Computed values

1. FeCo4 (I4/m): DFT (r2SCAN) E_f -0.1 eV per atom
2. Sr3PrMn2O8 (Amm2): DFT (r2SCAN) E_f -2.9 eV per atom
3. CaAcPt4 (F-43m): DFT (r2SCAN) E_f -1.1 eV per atom
4. Ce3GeTe2 (C2/m): DFT (r2SCAN) E_f -1.5 eV per atom
5. Ba2SnS4 (P2_1/c): DFT (r2SCAN) E_f -1.7 eV per atom
6. Rb2MgGeTe4 (I-42m): DFT (r2SCAN) E_f -0.9 eV per atom
7. BeZnGe2As4 (I-4): DFT (r2SCAN) E_f -0.2 eV per atom
8. La6BO6N3 (Cmcm): DFT (r2SCAN) E_f -2.9 eV per atom
9. GaAl2N3 (Cm): r2SCAN+rVV10 E_f -1.4 eV per atom
10. PaSc3Os4 (P4/mmm): DFT (r2SCAN) E_f -0.5 eV per atom
11. Hf2Zr2N3 (C2/m): DFT (r2SCAN) E_f -1.7 eV per atom
12. MgMo3S4 (P-1): r2SCAN+rVV10 E_f -1.0 eV per atom
13. Sm3AlS6 (Cmc2_1): BEEF-vdW E_f -1.9 eV per atom
14. Sc2Ni4Ga3 (Cmce): DFT (r2SCAN) E_f -0.6 eV per atom
15. Sc5Sb4S (I4/m): r2SCAN+rVV10 E_f -1.3 eV per atom
16. HfTiZnN (P6_3mc): DFT (r2SCAN) E_f -1.1 eV per atom